Simulation summary

We ran r2SCAN+rVV10 on a top Zr atom (originally bonded to 6 F; already out on the surface, 6.4 Å from its lattice site) carrying 3 OH (the surface has 3 F fewer) on fluorinated monoclinic ZrO2(-111), with 18.0 F per nm² (in a rebuilt form of the surface, 1.33 nm² cell) (remark: a state may be metastable; includes a rearrangement of the surface; the surface has many rebuilt forms, and lower ones may exist; the surface is metastable, as it has a lower form) and found that its atomic charge of Zr from Bader analysis is 2.79 e, its total Bader charge on the ligands is -1.92 e, its outward displacement Δz of the zirconium atom is -2.73 Å, its shortest surface bond of the Zr atom is 2.05 Å and its number of bonds still linking the Zr atom to the surface is 4.